Q: What does hybrid DFT (HSE06) give for In in Cmcm?
A: The density of states within about 0.2 eV of the Fermi level is 0.403 states/eV per atom.

Task: estimate the hybrid DFT (HSE06) result for Mn2B2Si in Cmmm.
Answer: density of states within about 0.2 eV of the Fermi level 0.184 states/eV per atom

Task: estimate the DFT (LDA) result for RuNb2TiN4 in P-3m1.
Answer: density of states within about 0.2 eV of the Fermi level 0.629 states/eV per atom

Task: estimate the DFT (PBEsol) result for iron(III) niobate (FeNbO4) in Cmmm (remark: not the ground state).
Answer: density of states within about 0.2 eV of the Fermi level 0.296 states/eV per atom, spin polarisation near the Fermi level -54.55 %, shear modulus (Hill average) 86.29 GPa, Young's modulus (Hill average) 224.8 GPa, largest spin moment on one atom 3.800 μB and Poisson's ratio (Hill average) 0.303

Task: estimate the r2SCAN+rVV10 result for NiFe2Mn2 in I4mm (uniaxial strain ∥ [001]: +0.5%).
Answer: density of states within about 0.2 eV of the Fermi level 0.594 states/eV per atom, spin polarisation near the Fermi level -52.19 % and largest spin moment on one atom 3.848 μB

Q: What does OFR2 give for ScZrNi2 in P4/mmm?
A: The density of states within about 0.2 eV of the Fermi level is 0.919 states/eV per atom and the mean Fermi velocity is 3.968 10⁵ m/s.

Q: What does BEEF-vdW give for Ti6O in P-31m?
A: The density of states within about 0.2 eV of the Fermi level is 0.782 states/eV per atom.

Q: What does vdW-DF-cx give for ZnLi2Sc3 in P4/mmm?
A: The density of states within about 0.2 eV of the Fermi level is 1.249 states/eV per atom.